Computed values

## MoCuO₃ (C2/c)
r²SCAN results
calculated smallest valence-to-conduction band separation at the same k-point: 0.51 eV

## WNbZrN₅ (Cmc2₁)
r²SCAN results
V/N: 13 Å³/atom

## RuNbInS₅ (I4̄)
r²SCAN+rVV10 results
formation energy from the elements: -0.9 eV/atom

## Sn₂CuAs₂ (R3̄m)
rev-vdW-DF2 results
formation energy from the elements: 0.0 eV/atom

## MnMgEr₄(110) surface (F4̄3m)
r²SCAN results
specific surface energy: 1.1 J/m2

## Rh₃FeCu₂O₇ (R3m)
r²SCAN+U results
G: 54 GPa
tensile modulus: 150 GPa

## RbU2O6 (P4mm)
r²SCAN+U results
max. atomic moment: 0.93 μ_B
μ_0M: 0.00 T
lowest energy among non-FM spin configurations, referenced to FM: -13 meV per magnetic atom

## Ca2Y2O5 (R-3m)
r²SCAN results
mass per unit volume: 4.50 g/cm^3
formation energy with respect to competing phases: 60 meV atom⁻¹
cohesive energy: 6.48 eV/atom